DFT results

HSE run on o-HfO2 (Pca2₁, polar) with 6.25% of O sites vacant and uncompensated, supercell of Hf32O60, σij = 0 for all components (remark: not checked against measurements) finished: Hill bulk modulus, BH = 203 GPa, polycrystalline shear modulus in the Hill approximation = 114 GPa
r2SCAN+rVV10 run on polar Pca2₁ phase of Hf0.5Zr0.5O2 with 6.25 cat.% Sc and 3.12 cat.% W, cell and ions relaxed to zero stress, single Zr15Hf14Sc2WO64 SQS cell (remark: not checked against measurements) finished: Hill bulk modulus, BH = 210 GPa, polycrystalline shear modulus in the Hill approximation = 112 GPa
GGA-PBEsol run on polar Pca2₁ phase of HfO2 with 6.25 cat.% Lu and 6.25 cat.% Nb, cell and ions relaxed to zero stress, single Hf28Lu2Nb2O64 SQS cell (remark: not checked against measurements) finished: Hill bulk modulus, BH = 214 GPa, polycrystalline shear modulus in the Hill approximation = 110 GPa
GGA-PBEsol run on Hf0.5Zr0.5O2:In (Pca2₁, 18.8% cation-site substitution, 4.69% of O sites vacant for charge balance), cell and ions relaxed to zero stress, single Hf13Zr13In6O61 SQS cell (remark: not checked against measurements; the polar phase is strongly distorted; a more distorted form of the stress-free polar phase is lower) finished: Hill bulk modulus, BH = 198 GPa, polycrystalline shear modulus in the Hill approximation = 80 GPa
r2SCAN+rVV10 run on Cd-doped monoclinic ZrO2 (P21/c) with Cd on 9.38% of cation sites and charge-compensating vacancies on 4.69% of O sites, cell and ions relaxed to zero stress, single Zr29Cd3O61 SQS cell (remark: not checked against measurements) finished: Hill bulk modulus, BH = 188 GPa, polycrystalline shear modulus in the Hill approximation = 79 GPa
GGA-PBEsol run on polar Pca2₁ phase of ZrO2 with 12.5 cat.% Al and 12.5 cat.% Ta, cell and ions relaxed to zero stress, single Zr24Al4Ta4O64 SQS cell (remark: not checked against measurements; uncertain, as one strain is very soft) finished: Hill bulk modulus, BH = 151 GPa, polycrystalline shear modulus in the Hill approximation = 78 GPa
GGA-PBEsol run on polar Pca2₁ phase of Hf0.5Zr0.5O2 with 6.25 cat.% Ge and 6.25 cat.% Ti, cell and ions relaxed to zero stress, single Hf14Zr14Ge2Ti2O64 SQS cell (remark: not checked against measurements; uncertain, as one strain is very soft) finished: Hill bulk modulus, BH = 178 GPa, polycrystalline shear modulus in the Hill approximation = 90 GPa
HSE run on ZrO2:Sm (Pca2₁, 6.25% cation-site substitution, 1.56% of O sites vacant for charge balance), cell and ions relaxed to zero stress, single Zr30Sm2O63 SQS cell (remark: not checked against measurements) finished: Hill bulk modulus, BH = 198 GPa, polycrystalline shear modulus in the Hill approximation = 97 GPa
DFT-LDA run on polar Pca2₁ phase of ZrO2 with 6.25 cat.% Ba and 6.25 cat.% W, cell and ions relaxed to zero stress, single Zr28Ba2W2O64 SQS cell (remark: not checked against measurements; uncertain, as one strain is very soft) finished: Hill bulk modulus, BH = 199 GPa, polycrystalline shear modulus in the Hill approximation = 89 GPa
DFT-LDA run on polar Pca2₁ phase of ZrO2 with 3.12 cat.% Zn and 3.12 cat.% W, cell and ions relaxed to zero stress, single Zr30ZnWO64 SQS cell (remark: not checked against measurements) finished: Hill bulk modulus, BH = 214 GPa, polycrystalline shear modulus in the Hill approximation = 103 GPa
r2SCAN+rVV10 run on scandium-doped tetragonal Hf0.25Zr0.75O2 (space group P42/nmc) with Sc on 6.25% of its cation sites and compensating vacancies on 1.56% of its O sites, cell and ions relaxed to zero stress, single Zr23Hf7Sc2O63 SQS cell (remark: not checked against measurements) finished: Hill bulk modulus, BH = 193 GPa, polycrystalline shear modulus in the Hill approximation = 73 GPa
r²SCAN run on Gd,F-codoped polar orthorhombic ZrO2 (Pca2₁) with Gd on 6.25% of cation sites and F on 3.12% of anion sites, cell and ions relaxed to zero stress, single Zr30Gd2O62F2 SQS cell (remark: not checked against measurements) finished: Hill bulk modulus, BH = 199 GPa, polycrystalline shear modulus in the Hill approximation = 100 GPa
GGA-PBEsol run on Hf0.25Zr0.75O2:Ca (Pca2₁, 3.12% cation-site substitution, 1.56% of O sites vacant for charge balance), cell and ions relaxed to zero stress, single Zr24Hf7CaO63 SQS cell (remark: not checked against measurements) finished: Hill bulk modulus, BH = 206 GPa, polycrystalline shear modulus in the Hill approximation = 99 GPa
r2SCAN+rVV10 run on polar Pca2₁ phase of HfO2 with 6.25 cat.% Y and 6.25 cat.% Ta, cell and ions relaxed to zero stress, single Hf28Y2Ta2O64 SQS cell (remark: not checked against measurements) finished: Hill bulk modulus, BH = 223 GPa, polycrystalline shear modulus in the Hill approximation = 117 GPa
r2SCAN+rVV10 run on P21/c HfO2 doped with 25% Zr on cation sites, the dopants filling adjacent cation planes in turn perpendicular to the b axis of the polar phase, supercell of Hf24Zr8O64, σij = 0 for all components (remark: not checked against measurements) finished: Hill bulk modulus, BH = 186 GPa, polycrystalline shear modulus in the Hill approximation = 102 GPa
r2SCAN+rVV10 run on polar orthorhombic (Pca2_1) HfO2, Y on 12.5% of cation sites, Si on 6.25% of cation sites, compensating O vacancies on 3.12% of O sites, cell and ions relaxed to zero stress, single Hf26Y4Si2O62 SQS cell (remark: not checked against measurements; the polar phase is strongly distorted) finished: Hill bulk modulus, BH = 161 GPa, polycrystalline shear modulus in the Hill approximation = 83 GPa
r2SCAN+rVV10 run on Al-doped monoclinic HfO2 (P21/c) with Al on 18.8% of cation sites and charge-compensating vacancies on 4.69% of O sites, cell and ions relaxed to zero stress, single Hf26Al6O61 SQS cell (remark: not checked against measurements) finished: Hill bulk modulus, BH = 191 GPa, polycrystalline shear modulus in the Hill approximation = 86 GPa
r2SCAN+rVV10 run on P21/c HfO2 co-doped with 6.25% Al and 3.12% Ti on the cation sublattice, charge-compensated by vacancies on 1.56% of O sites, cell and ions relaxed to zero stress, single Hf29Al2TiO63 SQS cell (remark: not checked against measurements) finished: Hill bulk modulus, BH = 204 GPa, polycrystalline shear modulus in the Hill approximation = 90 GPa
GGA-PBEsol run on polar orthorhombic ZrO2 containing Si on 6.25% of cation sites and uncompensated V_O on 3.12% of O sites, cell and ions relaxed to zero stress, single Zr30Si2O62 SQS cell (remark: not checked against measurements) finished: Hill bulk modulus, BH = 195 GPa, polycrystalline shear modulus in the Hill approximation = 84 GPa
HSE run on Al-doped ferroelectric HfO2 (Pca21, 12.5% cation substitution, 3.12% of O sites vacant for charge compensation) with dopants filling adjacent (001) cation planes one after another, supercell of Hf28Al4O62, σij = 0 for all components (remark: not checked against measurements; uncertain, as one strain is very soft) finished: Hill bulk modulus, BH = 158 GPa, polycrystalline shear modulus in the Hill approximation = 66 GPa
r2SCAN+rVV10 run on Sn-substituted Pca2₁ HfO2, 18.8% of cation sites, cell and ions relaxed to zero stress, single Hf26Sn6O64 SQS cell (remark: not checked against measurements; uncertain, as one strain is very soft) finished: Hill bulk modulus, BH = 166 GPa, polycrystalline shear modulus in the Hill approximation = 107 GPa
HSE run on polar orthorhombic (Pca21) ZrO2 with Ga on 6.25% of the cation sites, Sc on 6.25% of the cation sites and compensating vacancies on 3.12% of the O sites, stress-free, one quasi-random Zr28Ga2Sc2O62 cell (remark: not checked against measurements; the polar phase is strongly distorted; uncertain, as one strain is very soft) finished: Hill bulk modulus, BH = 187 GPa, polycrystalline shear modulus in the Hill approximation = 75 GPa
r2SCAN+rVV10 run on polar orthorhombic (Pca2_1) ZrO2, La on 3.12% of cation sites, Gd on 3.12% of cation sites, compensating O vacancies on 1.56% of O sites, cell and ions relaxed to zero stress, single Zr30LaGdO63 SQS cell (remark: not checked against measurements) finished: Hill bulk modulus, BH = 198 GPa, polycrystalline shear modulus in the Hill approximation = 100 GPa
DFT-LDA run on ZrO2:Mg (Pca2₁, 3.12% cation-site substitution, 1.56% of O sites vacant for charge balance), cell and ions relaxed to zero stress, single Zr31MgO63 SQS cell (remark: not checked against measurements) finished: Hill bulk modulus, BH = 218 GPa, polycrystalline shear modulus in the Hill approximation = 103 GPa